Computed values

* CdSbO<sub>3</sub> (R3), neutral F at an interstitial site (F<sub>i</sub>), 30-atom supercell: DFT (PBEsol) theoretical widest gap near the Fermi level 0.610 eV, theoretical gap between filled and empty levels 0.000 eV
* FeSi2 (Cmce), Ag substituting for Fe (site 2 of 2), 1 in 8: TASK net spin moment of the cell 3.003 μB, largest spin moment on one atom 1.034 μB
* Ag<sub>8</sub>Sb(1 1 0) surface (I4/mmm), 12.3 Å thick: DFT (PBEsol) work function 4.42 eV
* MoW<sub>2</sub>NbTe<sub>8</sub> (P3m1), neutral Mo antisite on the W site (Mo<sub>W</sub>) (site 1 of 2), 36-atom supercell, referenced to the pure elements: optB88-vdW (remark: doubtful: it includes the strain energy of another functional's geometry) formation energy -0.61 eV
* Zr<sub>2</sub>Hf<sub>3</sub>S<sub>6</sub>Se<sub>4</sub> (P3m1): HSE06+D3(BJ) theoretical widest gap near the Fermi level 0.922 eV, theoretical gap between filled and empty levels 0.922 eV
* ZrMoSeTe3 (P3m1), neutral Mo vacancy, 24-atom cell, from the pure elements: DFT-LDA (remark: doubtful: it includes the strain energy of another functional's geometry) formation energy 2.95 eV
* Nb<sub>2</sub>CSb (R-3m): TM density of states within about 0.4 eV of the Fermi level 0.646 states/eV per atom
* chalcopyrite silver aluminium selenide (I-42d), Ti-on-Al substitution (Ti<sub>Al</sub>), sublattice concentration 1/10: r²SCAN+rVV10 net spin moment of the cell 1 μB, largest spin moment on one atom 0.872 μB